r2SCAN on HSE06 geometries run on c-silicon, complex of a substitutional Pt atom and the C interstitial (Pt_Si–C_i), charge +1, spin 1/2, about Cs symmetry, nucleus: Si with 1 C at 1.81 Å, 3 Si at 2.34 to 2.44 Å and 1 Pt at 2.45 Å, 1.81 Å from the atom with the most spin finished: integrated spin magnetization in the atom's Voronoi volume = 0.007 electrons
HSE06 run on 4H-silicon carbide, Si-site Fe (Fe_Si), 4H polytype, charge -1, spin 5/2, on the hexagonal site of Si, about C3v symmetry, nucleus: Si with 4 C at 1.85 to 1.89 Å, 3.09 Å from the atom with the most spin, mean of 3 alike finished: integrated spin magnetization in the atom's Voronoi volume = 0.021 electrons, net s-electron spin within the atom's projector augmented-wave sphere = 0.002 electrons, integrated p spin density inside the atomic PAW sphere = 0.004 electrons, d-orbital spin population in the atom's PAW sphere = 0.006 electrons